We ran r2SCAN+rVV10 on MgO$_6$SnZr$_2$ in P2$_1$/c and found that its magnetic moment is 0.00 μB/atom.